r²SCAN run on Sn2Pt2Ba (C2/m, no. 12) finished: V/N = 24.3 Å³ per atom
r2SCANh run on Ag3La20RbS32 (I-4, no. 82) finished: calculated band gap = 2.56 eV
r2SCAN+rVV10 run on AgYTe2(0 0 1) surface (P-42_1m, no. 113) finished: ionisation energy = 5.34 eV
r²SCAN run on GaCu3 (Pmmn, no. 59) finished: V/N = 12.1 Å³ per atom